HSE06 ΔSCF predicts that an In atom (bonded to 6 O at 2.07 to 2.46 Å; 3.1 Å from the defect's centre; 1.4 Å into the amorphous In3GaZn2O8 from the interface) at interstitial H (charge +1; 1.2 Å into the amorphous Al2O3 from the interface) in a stack of a-Al2O3 on a-In3GaZn2O8 (remark: atoms' shifts narrowly missed their lab check; one small model of the interface; includes a wider rearrangement of the stack) has a core-level In 3d binding-energy shift (relative to the mean line inside the amorphous In3GaZn2O8 without the defect) of 0.66 eV. rev-vdW-DF2 predicts that cyclo[C(CCH2)CHCHCHCH] adsorbed on the mixed Ru/Si-terminated (110) surface of CsCl-type RuSi has a zero-point energy change on adsorption of 0.05 eV, a net Bader charge on the adsorbate of -1.56 e, a work function change on adsorption (one adsorbate per 0.97 nm²) of -0.90 eV and a highest harmonic wavenumber of the adsorbate of 3121 cm-1. HSE06 gives Cr on Si's site in 4H-SiC [P63mc] (4H polytype, charge -2, spin 2, on the quasi-cubic site of Si, about C3v symmetry, nucleus: Cr with 4 C at 2.05 to 2.07 Å, part of the defect and with the most spin) (remark: not checked against measurements) a quadrupole coupling eQVzz/h of ⁵³Cr of -42.6 MHz and a field-gradient asymmetry η of 0.00. transition-state theory on ωB97M(2)//PBE0-D3(BJ) predicts that the gas-phase reaction Mo(NMe2)6 + H2O → Mo(NMe2)5(OH) + HNMe2 (remark: not checked against measurements; the barrier from the reactants' complex may be much higher) has a log10 of the rate per molecule in s⁻¹ under 100 Pa of the co-reactant (200 °C) of -18.7, a log10 of the rate per molecule in s⁻¹ under 100 Pa of the co-reactant (300 °C) of -15.1 and a log10 of the rate per molecule in s⁻¹ under 100 Pa of the co-reactant (400 °C) of -12.5. scalar-relativistic CCSD(T) gives an isolated neutral Ga–Pb atom pair (lowest-lying state found, measured from the free-atom dissociation limit) (remark: not checked against measurements; lacks spin-orbit coupling, which matters here) an interaction energy (1.1 Å apart) of 134.3 eV, an interaction energy (1.2 Å apart) of 84.70 eV, an interaction energy (1.3 Å apart) of 53.98 eV, an interaction energy (1.4 Å apart) of 34.59 eV, an interaction energy (1.5 Å apart) of 22.14 eV and an interaction energy (1.6 Å apart) of 14.04 eV. PBE0-D3(BJ)//ωB97X-D3(BJ) predicts that the abstraction reaction TaF5 + SiCl3 → TaF4 + SiCl3F in the gas phase (remark: the same calculation in ωB97M-V missed its lab check on activation energies; a lower saddle may exist; strong spin-orbit coupling is left out) has an activation enthalpy at 298 K (from separated reactants, doublet path) of 11.2 kJ/mol. r²SCAN+rVV10 gives a slab model of the orthorhombic Pca21 HfO2 (001) surface (free-standing, 6 cation layers) (polar axis c, with 2 × (OH⁻ added on the positive face and H⁺ added on the negative face) per 26 Å² cell, faces named by its polarization as cut) (remark: not checked against measurements; the film left that phase as it relaxed, and what it became depends on the search) a mean bond length in cation layer 1 (counted from the polarization's positive face) of 2.105 Å, a mean bond length in cation layer 2 (counted from the polarization's positive face) of 2.124 Å, a mean bond length in cation layer 3 (counted from the polarization's positive face) of 2.124 Å, a mean bond length in cation layer 4 (counted from the polarization's positive face) of 2.124 Å, a mean bond length in cation layer 5 (counted from the polarization's positive face) of 2.124 Å and a mean bond length in cation layer 6 (counted from the polarization's positive face) of 2.105 Å. r²SCAN+rVV10 with HSE06 band edges gives the F_i defect in AlSb (at the chemical-potential limit giving the lowest formation energy, Δμ(F) = -5.06 eV (elemental reference)) (remark: a lower state may be missing; not checked against measurements) a formation energy with Fermi level at valence band top (charge +1) of 1.96 eV, a formation energy with Fermi level at valence band top (charge -1) of 2.50 eV and a formation energy with Fermi level in mid gap of 1.62 eV.